Calculated properties

Compound & Symmetry & Method & Formation energy [eV/atom] \\
\hline
GeTe$_{2}$ & I-42d, no. 122 & r²SCAN & -0.04 \\
CaCoN & P42/mmc & r²SCAN & -0.71 \\